| Compound | Case | Method | Mg-O distance (center to ligand) [Å] | O-Mg-O angle [degrees] |
|---|---|---|---|---|
| gaseous Mg(OH)(OiPr)⁻ | doublet, anion of: hydroxo(isopropoxo)magnesium | ωB97X-D3(BJ) | 1.884 | 119 |